Computed values

monoclinic HfO₄Zr (space group Pc), interstitial N atom (Nᵢ), polar orthorhombic polymorph, Hf/Zr ordered in alternate (001) layers, net charge +1, local symmetry C1 by RPBE at r²SCAN's lattice → bond length N-O (the shortest at the defect) 1.411 Å
monoclinic HfO₂, N–Sn complex (Nᵢ–Sn_{Hf}), charge state -1, 3-fold coordinated O site, C1 symmetry by RPBE at r²SCAN's lattice → bond length N-O (at the defect) 1.452 Å